First-principles data

PBE+D4 predicts that ordered In₁.₅Ga₀.₅C₃N₆ in R3 (remark: doubtful: it includes the strain energy of another functional's geometry) has a mixing energy relative to Ga₂C₃N₆ and In₂C₃N₆ in the R3̄c structure of 7.977 meV per atom.